| compound | symmetry | method | remark | result |
|---|---|---|---|---|
| CsK2InCl6 | R-3 | PET-OMAD-S (machine-learned potential) | - | G_VRH 5.49 GPa; isotropic Young's modulus in the Voigt–Reuss–Hill (VRH) scheme 14.66 GPa; elastic stiffness coefficient c11 25.96 GPa; elastic stiffness coefficient c12 13.39 GPa; elastic stiffness coefficient c13 9.87 GPa; elastic stiffness coefficient c33 18.96 GPa |
| MgSc3Co2 | P4/mmm | r²SCAN | - | G_VRH 47.74 GPa; isotropic Young's modulus in the Voigt–Reuss–Hill (VRH) scheme 117.2 GPa; elastic stiffness coefficient c11 149.8 GPa; elastic stiffness coefficient c12 35.16 GPa; elastic stiffness coefficient c13 48.25 GPa; elastic stiffness coefficient c33 94.08 GPa |
| AlYPd2 | P4/mmm | PBEsol | - | G_VRH 39.84 GPa; isotropic Young's modulus in the Voigt–Reuss–Hill (VRH) scheme 107.7 GPa; elastic stiffness coefficient c11 147.4 GPa; elastic stiffness coefficient c12 85.42 GPa; elastic stiffness coefficient c13 117.7 GPa; elastic stiffness coefficient c33 191.4 GPa |
| Ta2AsP3 | P1 | r²SCAN | - | G_VRH 117.0 GPa; isotropic Young's modulus in the Voigt–Reuss–Hill (VRH) scheme 283.7 GPa; highest phonon frequency at q = 0 for the cell used in the calculation 399.8 cm-1; excess enthalpy over a mechanical mixture of C2/m TaAs2 and C2/m TaP2 11.19 meV atom⁻¹; νH 0.212; longitudinal sound speed in the polycrystalline material 6.002 km s⁻¹ |
| CdZnGaAl2 | I4mm | PET-OMAD-S (machine-learned potential) | - | G_VRH 13.03 GPa; isotropic Young's modulus in the Voigt–Reuss–Hill (VRH) scheme 36.60 GPa; elastic stiffness coefficient c11 81.46 GPa; elastic stiffness coefficient c12 61.85 GPa; elastic stiffness coefficient c13 43.34 GPa; elastic stiffness coefficient c33 120.0 GPa |
| LiLuAg | P-62m | SevenNet-l3i5 (machine-learned potential) | doubtful: it relaxed to a cell whose proportions differ from the given one's by over 8% | G_VRH 17.28 GPa; isotropic Young's modulus in the Voigt–Reuss–Hill (VRH) scheme 46.77 GPa; elastic stiffness coefficient c11 67.79 GPa; elastic stiffness coefficient c12 36.46 GPa; elastic stiffness coefficient c13 48.36 GPa; elastic stiffness coefficient c33 85.62 GPa |
| YMoN3 | Ama2 | PET-MAD-S 1.6 (machine-learned potential) | - | G_VRH 61.14 GPa; isotropic Young's modulus in the Voigt–Reuss–Hill (VRH) scheme 159.8 GPa; νH 0.306; longitudinal sound speed in the polycrystalline material 6.541 km s⁻¹; polycrystalline transverse sound velocity 3.456 km s⁻¹; Debye temperature ΘD from the average sound velocity 469.4 K |
| LiYRhBi | F-43m | PET-MAD-S 1.6 (machine-learned potential) | - | G_VRH 31.81 GPa; isotropic Young's modulus in the Voigt–Reuss–Hill (VRH) scheme 84.84 GPa; elastic stiffness coefficient c11 108.4 GPa; elastic stiffness coefficient c12 73.10 GPa; elastic stiffness coefficient c44 47.21 GPa; νH 0.333 |
| Cu3AlGa2O6 | C2/m | PBEsol | - | G_VRH 68.81 GPa; isotropic Young's modulus in the Voigt–Reuss–Hill (VRH) scheme 182.2 GPa; νH 0.324; longitudinal sound speed in the polycrystalline material 6.668 km s⁻¹; polycrystalline transverse sound velocity 3.405 km s⁻¹ |
| PbGe8Si3 | P3m1 | PBEsol | - | G_VRH 39.69 GPa; isotropic Young's modulus in the Voigt–Reuss–Hill (VRH) scheme 99.14 GPa; elastic stiffness coefficient c11 121.8 GPa; elastic stiffness coefficient c12 43.15 GPa; elastic stiffness coefficient c13 29.56 GPa; elastic stiffness coefficient c33 144.1 GPa |
| Rb2NiBr5 | I4mm | PBEsol | - | G_VRH 5.57 GPa; isotropic Young's modulus in the Voigt–Reuss–Hill (VRH) scheme 14.67 GPa; elastic stiffness coefficient c11 20.02 GPa; elastic stiffness coefficient c12 9.75 GPa; elastic stiffness coefficient c13 10.94 GPa; elastic stiffness coefficient c33 16.67 GPa |
| TiRhCuSi2 | I-4m2 | PET-OMat-S (machine-learned potential) | - | G_VRH 40.19 GPa; isotropic Young's modulus in the Voigt–Reuss–Hill (VRH) scheme 111.2 GPa; elastic stiffness coefficient c11 171.7 GPa; elastic stiffness coefficient c12 152.4 GPa; elastic stiffness coefficient c13 134.1 GPa; elastic stiffness coefficient c33 276.9 GPa |
| Ca5SSe4 | Immm | PBEsol | - | G_VRH 36.08 GPa; isotropic Young's modulus in the Voigt–Reuss–Hill (VRH) scheme 88.47 GPa; νH 0.226; longitudinal sound speed in the polycrystalline material 5.255 km s⁻¹; polycrystalline transverse sound velocity 3.126 km s⁻¹ |
| BiSb3O8 | C2 | MACE-MPA-0 (machine-learned potential) | - | G_VRH 52.90 GPa; isotropic Young's modulus in the Voigt–Reuss–Hill (VRH) scheme 128.3 GPa; highest phonon frequency at q = 0 for the cell used in the calculation 742.0 cm-1; excess enthalpy over a mechanical mixture of C2/c BiO2 and C2/c SbO2 -110.3 meV atom⁻¹; νH 0.213; longitudinal sound speed in the polycrystalline material 4.531 km s⁻¹ |
| SrBaAsCl | R3m | PBEsol | - | G_VRH 16.65 GPa; isotropic Young's modulus in the Voigt–Reuss–Hill (VRH) scheme 42.04 GPa; elastic stiffness coefficient c11 57.99 GPa; elastic stiffness coefficient c12 20.43 GPa; elastic stiffness coefficient c13 19.78 GPa |
| CdHg4Se2Te3 | I-4m2 | PET-MAD-S 1.6 (machine-learned potential) | - | G_VRH 11.04 GPa; isotropic Young's modulus in the Voigt–Reuss–Hill (VRH) scheme 30.41 GPa; elastic stiffness coefficient c11 62.11 GPa; elastic stiffness coefficient c12 24.13 GPa; elastic stiffness coefficient c13 37.21 GPa; elastic stiffness coefficient c33 49.01 GPa |